Simulation summary

formula  space group  case  functional  electron affinity (EA) [eV]
(100) In2Ga3AsSb4 surface  Imm2, #44  4.4 Å thick  DFT (PBEsol)  4.00
Ba2MgAsSb  -  film, in (100) orientation,, slab thickness of about 10 Å, indexed in the ordered cell, Ba atoms nearest the surface replaced with Sr  DFT (LDA)  3.19
SnCl2  C2/m, #12  two-dimensional (2D) nanosheet, 1-layer  DFT (LDA)  4.21
(010) Mg2Cd2ZnS5 surface  Cm, #8  8.0 Å thick  DFT (PBEsol)  3.83